With ωB97M-V//ωB97X-D3(BJ), we obtain for gaseous IrH (name: iridium monohydride) an iridium 5d content of the orbital vacated by vertical electron removal of 100 % and a r.m.s. radius of the orbital that loses an electron on vertical ionisation of 1.1 Å.

Calculations on H⁺ release from aqueous [Co(C2H7O7P2)(H2O)4]⁺ to form dissolved [Co(C2H6O7P2)(H2O)4] (ligand, in any protonation state: 1-hydroxyethane-1,1-diphosphonate) with PBE0-D3(BJ)/SMD//B3LYP-D4 with no outer waters and a literature proton hydration energy (remark: the same calculation in ωB97M-V/SMD missed its lab check; the method's mean absolute error on like measurements is 4.1 log units) yield a −log₁₀ K_a (T = 25 °C) of -0.6.